Ba3SrAu (Cm) by r²SCAN -> stiffness matrix element C46 -0.4 GPa
Sc2CrRu5B2 (P4/mbm) by r²SCAN -> n(B 2p) per atom summed over filled states 2.4, B 2p-band center vs. EF (occupied states) -4.00 eV
Sm5Tl3 (I4/mcm) by r²SCAN -> μ_net without 4f moments 1.09 μB per formula unit, magnetization excluding 4f moments 0.053 T, percentage spin polarisation at EF without 4f moments 49
La4CoZn (F-43m) by r²SCAN -> real part ε1 of the complex permittivity for 633 nm light -11, imaginary part of the dielectric constant at a wavelength of 633 nm 25
LiH4IO6·H2O (P-1) by r2SCAN+rVV10 -> energy above the convex hull 20 meV atom⁻¹, cohesive energy per atom 3.44 eV/atom, volumetric mass density 3.19 g cm⁻³, ΔEf with SOC -0.969 eV/atom
Tl2CdCl4 (Pbam) by r2SCAN+rVV10 -> energy above the convex hull 16 meV atom⁻¹, cohesive energy per atom 2.93 eV/atom, volumetric mass density 5.61 g cm⁻³, ΔEf with SOC -1.265 eV/atom
Mg2Pt4ZnSi3 (P-4m2) by r²SCAN -> Pt 5d partial density of states at the Fermi level per eV per Pt atom 0.22, Zn 3d partial density of states at the Fermi level per eV per Zn atom 0.012, Si 3p partial density of states at the Fermi level per eV per Si atom 0.47
TiNiRuGa (F-43m) by r²SCAN -> σ_abs/V for a small spherical nanoparticle in water at λ = 400–700 nm 8.4 μm²/μm³, σ_abs/V for a small spherical nanoparticle in water at λ = 700–1350 nm 3.7 μm²/μm³